Sn_Ti at the (011) twin boundary in C54 TiSi$_{2}$, one solute per 1.13 nm² of boundary, lattice parameters ordered a < b < c; r²SCAN (remark: not checked against measurements); segregation energy from a substitutional site in bulk TiSi2 (negative if bound) (most stable site): -0.84 eV
As substituting for Si at the metastable form of the coincidence interface of C54 TiSi2(001) with N-terminated wurtzite AlN(000-1), substituting on the most open Si site, one solute atom per 0.79 nm², matched at 4:9 surface cells, rotated by 0.1°, AlN strained by 2.5% and 1.9%, with a the shortest axis and c the longest; r²SCAN (remark: not checked against measurements; an idealized interface, with no sites tried inside the AlN; the clean interface may be only metastable); segregation energy from a substitutional site in bulk TiSi2 (negative if bound): -0.03 eV